LaPdGa (Pnma), point defect V_La[0], La-rich by DFT (r2SCAN) -> unrelaxed E_form 3.18 eV, Δμ_tot 0.0 μB
Sr2Ir5B4(111) surface (Fmmm), outermost layer a half layer of Ir, subsurface Sr by DFT (r2SCAN) -> WF 3.22 eV
ScInS3 (Cmc21), point defect Zr_Sc by r2SCAN+rVV10 with HSE06 band edges -> donor level (1+/0) above E_v 1.96 eV, donor level (1+/0) below E_c 0.71 eV, acceptor level (0/1−) above E_v 2.03 eV, acceptor level (0/1−) below E_c 0.65 eV
TbBi2O4Br (P4/mmm), point defect V_Br by DD-RSH-CAM (remark: 4f levels left out) -> donor level (1+/0) above E_v 2.84 eV, donor level (1+/0) below E_c 0.00 eV
Cu2MgIn2S5(20-1) surface (Cm), outermost layer a half layer of Cu, subsurface S, from the bulk band edges by hybrid DFT (HSE06) -> ionization potential (IP) 6.48 eV
Cs(211) surface (Im-3m), outermost layer Cs, subsurface Cs by DFT (r2SCAN) -> WF 1.92 eV [experiment: Cs (bcc, Im-3m): work function = 1.95 eV (298 K)]
Sc5Sb3S (P63/mcm), point defect V_Sb[0], Sb-rich by DFT (r2SCAN) -> unrelaxed E_form 3.81 eV, Δμ_tot 0.0 μB
ordered MgBr0.5Cl1.5 (R-3m), point defect Br_i by r2SCAN+rVV10 with HSE06 band edges -> number of unpaired electrons (q = +1) 0.00, number of unpaired electrons (q = 0) 1, number of unpaired electrons (q = -1) 0.00
diamond cubic Si, V_Si–Se_Si complex by hybrid DFT (HSE06) -> donor level (1+/0) above E_v 0.56 eV, donor level (1+/0) below E_c 0.59 eV, acceptor level (0/1−) above E_v 1.03 eV, acceptor level (0/1−) below E_c 0.12 eV
CuAg5 (P4/mmm), (100) surface, ending in half a plane of CuAg2 over 3 Ag by DFT (r2SCAN) -> azimuthally averaged tensile surface stress 1.1 N/m
SrSb2(001) surface (P21/m), outermost layer Sb, subsurface Sr by r2SCAN+rVV10 -> E_surf 0.68 J m⁻²
BaAlF5(110) surface (P212121), outermost layer a half layer of F, subsurface F by DFT (r2SCAN) -> E_SS − E_V (filled surface states) 0.53 eV, empty surface state depth below E_C 0.33 eV, azimuthally averaged tensile surface stress 0.4 N/m